orthorhombic NdCuO3 [Pnma, no. 62]
functional: HSE06 hybrid DFT
remark: 4f levels left out
calculated bandgap: 1.39 eV

K2NiSb2 [Cmcm]
functional: HSE06 hybrid DFT
calculated bandgap: 1.11 eV

tetragonal CsCu2NbO4 [I4/mcm, no. 140]
functional: HSE06 hybrid DFT
calculated bandgap: 3.64 eV

orthorhombic LaTh2GeSi4 [Amm2, no. 38]
functional: HSE06 hybrid DFT
calculated bandgap: 0.00 eV

monoclinic BaSr2Ca2Si2N6 [C2/c, no. 15]
functional: G0W0 with spin-orbit coupling
calculated bandgap: 3.11 eV

hexagonal Pb2Sc7N6 [P6_3/mmc, no. 194]
functional: r2SCAN+rVV10
calculated bandgap: 0.00 eV

trigonal Ga3O4F [P-3, no. 147]
functional: HSE06 hybrid DFT
calculated bandgap: 4.82 eV

triclinic Ag7CmTiV7O8F32 [P1, no. 1]
functional: HSE06 hybrid DFT
calculated bandgap: 2.22 eV

orthorhombic Cs2Rb2PdTe2Cl2 [Cmmm, no. 65]
functional: DD-r2SCANH with spin-orbit coupling
calculated bandgap: 1.62 eV

hexagonal CsPt3In4Ga [P6/mmm, no. 191]
functional: r2SCAN+rVV10
calculated bandgap: 0.00 eV

orthorhombic copper(I) oxide [Aem2, no. 39]
functional: r2SCAN+U
calculated bandgap: 0.92 eV
measured: Cu2O (Pn-3m): band gap 2.12 eV (300 K)

tetragonal Cs2CaSiO4 [I-4, no. 82]
functional: HSE06 hybrid DFT
calculated bandgap: 5.32 eV

monoclinic Ba16Al8SnSb7S39Cl [Cm, no. 8]
functional: DD-r2SCANH with spin-orbit coupling
calculated bandgap: 2.52 eV

tetragonal LiTl4F5 [I4/m, no. 87]
functional: r2SCAN meta-GGA
calculated bandgap: 2.85 eV

tetragonal Mn2RuAg [I4/mmm, no. 139]
functional: r2SCAN meta-GGA
calculated bandgap: 0.00 eV

AcRu2Ge2 [I4/mmm]
functional: DFT (PBEsol)
calculated bandgap: 0.00 eV